{"formula": "elementary step cyclo[C(CC)CCH(O)CCHCH]* → cyclo[CCCH(O)CCHCH]* + C2* over Mo(111)", "xc": "r2SCAN+rVV10//rev-vdW-DF2", "remark": "the same calculation in rev-vdW-DF2 missed its lab check; the saddle has no imaginary mode on a rigid slab; the barrier may be too low, as DFT didn't follow the whole path", "activation energy from the adsorbed reactant [eV]": 0.98}